Q: What does r2SCAN on r2SCAN+rVV10 geometries give for a C atom (in C4H10Ga; bonded to 2 H, C and Ga, and to Al of the surface) of reacted GaEt3 (split into C4H10Ga (on Al and O) and C2H5 (on Al)) on clean α-Al<sub>2</sub>O<sub>3</sub>(0001) surface (adsorption density 0.73 nm⁻²) (remark: other products may be lower)?
A: The ground-state QTAIM charge of C is -0.65 e, the QTAIM charge of C in the presence of the core hole, including the hole's charge is -1.30 e and the ΔN<sub>Bader</sub> of the adsorbate (core-hole state minus ground state, overestimates charge transfer) is 0.18.

Task: estimate the r2SCAN on r2SCAN+rVV10 geometries result for a C atom (bonded to H and 2 C, and to Ti of the surface) of intact adsorbed (benzene)(1,3-cyclohexadiene)ruthenium on TiN(100) (clean surface) (adsorption density 0.86 nm⁻²) (remark: partly dissociated, with a bond stretched by over 18%).
Answer: ground-state QTAIM charge of C -0.15 e, QTAIM charge of C in the presence of the core hole, including the hole's charge -1.32 e and ΔN<sub>Bader</sub> of the adsorbate (core-hole state minus ground state, overestimates charge transfer) 0.84

Q: What does r2SCAN on r2SCAN+rVV10 geometries give for a C atom (bonded to 3 H and C; one of 2 alike) of intact adsorbed 3-hexyne on clean Ru(0001) (adsorption density 0.99 nm⁻²)?
A: The ground-state QTAIM charge of C is -0.04 e, the QTAIM charge of C in the presence of the core hole, including the hole's charge is -1.12 e, the ΔN<sub>Bader</sub> of the adsorbate (core-hole state minus ground state, overestimates charge transfer) is 0.49 and the initial-state C 1s CLS range over like atoms (max − min) is 0.26 eV.

Q: What does r2SCAN on r2SCAN+rVV10 geometries give for a C atom (bonded to 3 H and Al) of intact adsorbed AlMe on OH-terminated α-cristobalite SiO<sub>2</sub>(101) bearing 4.9 single Si–OH groups per square nanometer (adsorption density 0.61 nm⁻²)?
A: The ground-state QTAIM charge of C is -0.68 e, the QTAIM charge of C in the presence of the core hole, including the hole's charge is -1.35 e and the ΔN<sub>Bader</sub> of the adsorbate (core-hole state minus ground state, overestimates charge transfer) is 0.16.

Task: estimate the r2SCAN on r2SCAN+rVV10 geometries result for a C atom (bonded to H, 2 C and Ru; C-C 1.41 to 1.43 Å, C-Ru 2.32 Å; one of 2 alike) of intact adsorbed Ru(EtCp)2 on bare W(110) (coverage 0.88 per nm²) (remark: partly dissociated, with a bond stretched by over 18%).
Answer: ground-state QTAIM charge of C -0.18 e, QTAIM charge of C in the presence of the core hole, including the hole's charge -1.25 e, ΔN<sub>Bader</sub> of the adsorbate (core-hole state minus ground state, overestimates charge transfer) 0.88 and initial-state C 1s CLS range over like atoms (max − min) 0.11 eV

Task: estimate the r2SCAN on r2SCAN+rVV10 geometries result for a C atom (in CH3; bonded to 3 H, and to Ga of the surface) of reacted AlMe3 (split into C2H6Al (on O) and CH3 (on Ga)) on amorphous InGaZnO<sub>4</sub> with 6.9 OH groups/nm² (adsorption density 0.86 nm⁻²) (remark: one small patch, and a learned potential made the glass; the surface is metastable, as it has a lower form; other products may be lower).
Answer: ground-state QTAIM charge of C -0.38 e, QTAIM charge of C in the presence of the core hole, including the hole's charge -1.23 e and ΔN<sub>Bader</sub> of the adsorbate (core-hole state minus ground state, overestimates charge transfer) 0.39

Q: What does r2SCAN on r2SCAN+rVV10 geometries give for a C atom (bonded to 3 H and N; one of 6 alike) of gaseous (cyclopentadienyl)tris(dimethylamido)titanium (TiCp(NMe2)3) (isolated molecule)?
A: The ground-state QTAIM charge of C is 0.38 e, the QTAIM charge of C in the presence of the core hole, including the hole's charge is -0.76 e and the initial-state C 1s CLS range over like atoms (max − min) is 0.17 eV.

Task: estimate the r2SCAN on r2SCAN+rVV10 geometries result for a C atom (in C2H5O; bonded to 2 H, O and C) of reacted EtOH (split into C2H5O (on Si) and H (on N)) on bare (0001)-oriented β-Si<sub>3</sub>N<sub>4</sub> surface (adsorption density 0.67 nm⁻²) (remark: the surface is metastable, as it has a lower form; other products may be lower).
Answer: ground-state QTAIM charge of C 0.49 e, QTAIM charge of C in the presence of the core hole, including the hole's charge -0.55 e and ΔN<sub>Bader</sub> of the adsorbate (core-hole state minus ground state, overestimates charge transfer) 0.13

Task: estimate the r2SCAN on r2SCAN+rVV10 geometries result for a C atom (in C2H3O2; bonded to 3 H and C) of reacted acetic acid (split into C2H3O2 (on In) and H (on O)) on In<sub>2</sub>O<sub>3</sub>(111) (bixbyite, clean surface) (adsorption density 0.56 nm⁻²) (remark: other products may be lower).
Answer: ground-state QTAIM charge of C 0.00 e, QTAIM charge of C in the presence of the core hole, including the hole's charge -1.09 e and ΔN<sub>Bader</sub> of the adsorbate (core-hole state minus ground state, overestimates charge transfer) 0.15

Q: What does r2SCAN on r2SCAN+rVV10 geometries give for a C atom (bonded to 2 H and C, and to Ru of the surface) of intact adsorbed GaEt3 on RuAl(110) (clean surface) (adsorption density 1.00 nm⁻²) (remark: partly dissociated, with a bond stretched by over 18%; at best metastable, as a reacted form is lower)?
A: The ground-state QTAIM charge of C is -0.26 e, the QTAIM charge of C in the presence of the core hole, including the hole's charge is -1.09 e and the ΔN<sub>Bader</sub> of the adsorbate (core-hole state minus ground state, overestimates charge transfer) is 0.68.

Task: estimate the r2SCAN on r2SCAN+rVV10 geometries result for a C atom (in CHO2; bonded to H and 2 O) of reacted HCOOH (split into CHO2 (on Zr) and H (on O)) on bare monoclinic ZrO2(-111) (coverage 0.75 per nm²) (remark: other products may be lower; less sure, as electrons probably drifted into a level that the hole pulls down).
Answer: QTAIM charge of C in the presence of the core hole, including the hole's charge 0.50 e and ΔN<sub>Bader</sub> of the adsorbate (core-hole state minus ground state, overestimates charge transfer) 0.33

Q: What does r2SCAN on r2SCAN+rVV10 geometries give for a C atom (bonded to 3 H and C; one of 2 alike) of intact adsorbed acetylacetone (enol) on clean Al(111) (adsorption density 0.91 nm⁻²)?
A: The ground-state QTAIM charge of C is -0.03 e.

Task: estimate the r2SCAN on r2SCAN+rVV10 geometries result for a C atom (bonded to 3 H and Si; one of 3 alike) of intact adsorbed SiMe3Cl on Mo(110) with half a monolayer of O adsorbed at three-fold hollows in a (2×1) pattern (adsorption density 0.89 nm⁻²) (remark: at best metastable, as a reacted form is lower; the hole is probably overscreened in this small cell).
Answer: QTAIM charge of C in the presence of the core hole, including the hole's charge -1.44 e and ΔN<sub>Bader</sub> of the adsorbate (core-hole state minus ground state, overestimates charge transfer) 0.24

Q: What does r2SCAN on r2SCAN+rVV10 geometries give for a C atom (in C6H17HfN2O; bonded to 3 H and C; one of 2 alike) of the adsorbed product of the step O-Hf(NEtMe)3* + H2O → O-Hf(NEtMe)2(OH)* + HNEtMe (earlier: Hf(NEtMe)4 binds at O-H and loses NEtMe as HNEtMe) on hydroxylated m-HfO<sub>2</sub>(-111) with terminal and bridging OH coverages of 2.3 and 2.3 nm⁻² (adsorption density 0.76 nm⁻²) (remark: the product may have lower forms)?
A: The ground-state QTAIM charge of C is -0.02 e, the QTAIM charge of C in the presence of the core hole, including the hole's charge is -1.09 e, the ΔN<sub>Bader</sub> of the adsorbate (core-hole state minus ground state, overestimates charge transfer) is 0.12 and the initial-state C 1s CLS range over like atoms (max − min) is 0.22 eV.

Q: What does r²SCAN give for an interstitial H atom in 4H-CSi (4H structure, net charge +1)?
A: The Bader atomic charge at a single C site (distance to defect centre: 1.1 Å) is -2.26 e, the mean Bader charge on 2 Si atoms at 1.9 Å from the defect centre is 2.73 e, the Bader atomic charge at a single C site (distance to defect centre: 2.1 Å) is -2.72 e, the Bader atomic charge at a single Si site (distance to defect centre: 2.2 Å) is 2.73 e, the Bader atomic charge at a single C site (distance to defect centre: 2.2 Å) is -2.72 e and the Bader atomic charge at a single Si site (distance to defect centre: 2.5 Å) is 2.73 e.

Q: What does r2SCAN on r2SCAN+rVV10 geometries give for a C atom (bonded to 2 H, C and S) of intact adsorbed EtSH on InP(110) (clean surface) (adsorption density 0.68 nm⁻²)?
A: The ground-state QTAIM charge of C is -0.08 e, the QTAIM charge of C in the presence of the core hole, including the hole's charge is -1.09 e and the ΔN<sub>Bader</sub> of the adsorbate (core-hole state minus ground state, overestimates charge transfer) is 0.23.

Task: estimate the r2SCAN on r2SCAN+rVV10 geometries result for a C atom (in C6H14NSi; bonded to 3 H and C; one of 4 alike) of reacted SiH3(NiPr2) (split into C6H14NSi (on Ir and O), 2 × H (on Ir) and OH (with O from the slab, with no bond to the surface)) on Ir(111)-(2×2) with 0.25 ML of O in fcc sites (adsorption density 0.98 nm⁻²) (remark: other products may be lower).
Answer: ground-state QTAIM charge of C -0.04 e, QTAIM charge of C in the presence of the core hole, including the hole's charge -1.12 e, ΔN<sub>Bader</sub> of the adsorbate (core-hole state minus ground state, overestimates charge transfer) 0.31 and initial-state C 1s CLS range over like atoms (max − min) 0.20 eV

Task: estimate the r2SCAN on r2SCAN+rVV10 geometries result for a surface C atom (bonded to 3 H, and to C of the adsorbate; 2.1 Å above the adsorbate-free surface's top heavy atom) beside reacted CO2 (turned into C2H3O2 (with CH3 from the slab, on Si)) on CH<sub>3</sub>/Si(111) (1 ML, atop) (adsorption density 0.87 nm⁻²) (remark: other products may be lower).
Answer: ground-state QTAIM charge of C -0.03 e and QTAIM charge of C in the presence of the core hole, including the hole's charge -1.11 e

Q: What does r2SCAN on r2SCAN+rVV10 geometries give for a C atom (in C6H18N3Sn; bonded to 3 H and N; one of 6 alike) of reacted Sn(NMe2)4 (split into C6H18N3Sn (on Ge) and C2H6N (on Si)) on Si<sub>0.5</sub>Ge<sub>0.5</sub>(100)(2×1) surface with one hydrogen atom bonded to each end of every dimer (adsorption density 0.82 nm⁻²) (remark: one random arrangement of the alloy; other products may be lower)?
A: The ground-state QTAIM charge of C is 0.36 e, the QTAIM charge of C in the presence of the core hole, including the hole's charge is -0.78 e, the ΔN<sub>Bader</sub> of the adsorbate (core-hole state minus ground state, overestimates charge transfer) is 0.21 and the initial-state C 1s CLS range over like atoms (max − min) is 0.23 eV.

Task: estimate the r2SCAN on r2SCAN+rVV10 geometries result for a C atom (bonded to 2 F and C, and to Co of the surface; one of 2 alike) of intact adsorbed hexafluorobutadiene on clean Co(0001) (adsorption density 1.19 nm⁻²).
Answer: ground-state QTAIM charge of C 1.07 e, QTAIM charge of C in the presence of the core hole, including the hole's charge 0.17 e, ΔN<sub>Bader</sub> of the adsorbate (core-hole state minus ground state, overestimates charge transfer) 0.92 and initial-state C 1s CLS range over like atoms (max − min) 0.24 eV

Q: What does r2SCAN on r2SCAN+rVV10 geometries give for a C atom (in C2H5S; bonded to 2 H, C and S) of reacted EtSH (split into C2H5S (on Si) and H (on Si)) on bare NiSi(010), in the setting Pnma, whose b is the shortest axis (coverage 0.89 per nm²) (remark: the thin slab distorts; the surface is metastable, as it has a lower form; other products may be lower)?
A: The ground-state QTAIM charge of C is -0.07 e, the QTAIM charge of C in the presence of the core hole, including the hole's charge is -1.08 e and the ΔN<sub>Bader</sub> of the adsorbate (core-hole state minus ground state, overestimates charge transfer) is 0.58.

Q: What does r2SCAN on r2SCAN+rVV10 geometries give for a C atom (bonded to H and C, and to Si and Co of the surface; one of 2 alike) of intact adsorbed C2H2 on (111)-oriented CoSi<sub>2</sub> with a bare surface ending in the atomic planes Si, Co, Si (adsorption density 0.91 nm⁻²)?
A: The ground-state QTAIM charge of C is -0.79 e, the QTAIM charge of C in the presence of the core hole, including the hole's charge is -1.46 e and the ΔN<sub>Bader</sub> of the adsorbate (core-hole state minus ground state, overestimates charge transfer) is 0.81.

Q: What does r2SCAN on r2SCAN+rVV10 geometries give for a C atom (bonded to 3 H and C; one of 2 alike) of intact adsorbed AlMe2(OiPr) on bare Rh(111) (coverage 1.01 per nm²) (remark: partly dissociated, with a bond stretched by over 18%; at best metastable, as a reacted form is lower)?
A: The ground-state QTAIM charge of C is 0.06 e, the QTAIM charge of C in the presence of the core hole, including the hole's charge is -1.08 e, the ΔN<sub>Bader</sub> of the adsorbate (core-hole state minus ground state, overestimates charge transfer) is 0.41 and the initial-state C 1s CLS range over like atoms (max − min) is 0.13 eV.